Computed values

According to PET-OMat-S (machine-learned potential), TiNiGe (Pnma) has a volume per atom of 14.0 Å^3/atom.